Computed values

Q: What does r²SCAN+rVV10 give for Sn4RhLa2 [Amm2]?
A: The computed energy gap is 0.00 eV.

Q: What does HISS give for the (100) surface of Fr2TaOCl5 [I4mm] (7.1 Å film) (remark: doubtful: it includes the strain energy of another functional's geometry)?
A: The surface energy γ is 0.07 J/m^2.

Q: What does PBEsol give for the (11-20) facet of ZrTaCSn [P-3m1] (8.2 Å thick film)?
A: The surface energy γ is 2.18 J/m^2.

Q: What does r²SCAN give for Ag substituting for Zn in Zn3Mg4O7 [R3] (1 out of 6)?
A: The cell parameter a is 7.985 Å, the cell length c is 7.386 Å, the average bond length at the dopant site (6 nearest neighbors) is 2.258 Å and the relative change in mean atomic volume is 2.455 %.

Q: What does HSE06 give for Mn substituting for Ru in PtRu3 [P63/mmc] (dopant: Mn, 8.33%)?
A: The density of states N(E) averaged over approximately EF ± 0.4 eV is 0.709 states/eV per atom, the spin polarisation in the vicinity of the Fermi level is -2.87 %, the total spin magnetic moment of the cell is 1.14 μB and the maximum spin magnetic moment on a single atom is 4.055 μB.

Q: What does HSE06 give for Sn5SiGe4 [Cm] (remark: doubtful: it includes the strain energy of another functional's geometry)?
A: The ΔE_mix vs. Cm SnGe and Cm SnSi is 3.536 meV/atom.

Q: What does LDA give for the (010) surface of SrAuIn [Pnma] (7.1 Å film) (remark: doubtful: it includes the strain energy of another functional's geometry)?
A: The surface energy γ is 1.08 J/m^2.

Q: What does PBEsol give for a neutral vacant H site in KH [Fm-3m] (32-atom cell, H-rich growth conditions)?
A: The formation energy E_f is 1.06 eV.